Computed values

Within HSE06 hybrid DFT, W on Hf's site next to a vacancy of O in monoclinic HfO2 (P21/c) (charge 0, spin 1, on the O site with 4 Hf at a mean 2.20 Å, about C1 symmetry, nucleus: Hf with 6 O at 2.02 to 2.24 Å, 3.36 Å from the atom with the most spin) (remark: hardly checked against measurements for such a metal; the isotropic part lacks core polarization) is found to have an isotropic ¹⁷⁷Hf hyperfine coupling a of -11.0 MHz and an axial ¹⁷⁷Hf hyperfine coupling b (A∥ = a + 2b) of -0.60 MHz.